Calculated properties

CoIrGe2 [P21] by SevenNet-0 (machine-learned potential) -> mixing energy relative to CoGe and IrGe in the P213 structure -21.43 meV/atom
CoIr₇Ge₈ [R3] by DFT-HSE06 (remark: doubtful: it includes the strain energy of another functional's geometry) -> mixing energy relative to CoGe and IrGe in the P213 structure 11.02 meV/atom